v2-sregTM run on CuBGe₄N₄ (P4̄3m, #215) finished: electron band mass = 0.46 m₀